Simulation summary

| Formula | Symmetry | Theory | Result |
|---|---|---|---|
| Ir2TaAl | I4/mmm | r2SCAN meta-GGA | lowest principal value of ρe-ph at 300 K from the r2SCAN functional 13.80 μΩ·cm; resistivity ratio of the least conductive to the most conductive direction at the r2SCAN level 3.15; phonon-limited resistivity at 77 K from the Ziman formula (r2SCAN) 4.95 μΩ·cm; temperature coefficient of resistivity (TCR) due to electron-phonon scattering at 300 K, calculated with r2SCAN 0.351 % per K; τ_Drude (300 K, r2SCAN) 13.6 fs; plasma energy ħω_p (r2SCAN) 3.77 eV |
| Cs3KHBr5 | P63/m | r2SCAN+rVV10 | ΔEf -1.7 eV per atom |
| Na2VO2N | Cmc2_1 | r2SCAN+rVV10 | ΔEf -1.9 eV per atom |
| Th2AsO5F | P-1 | r2SCAN+rVV10 | static relative permittivity 13 |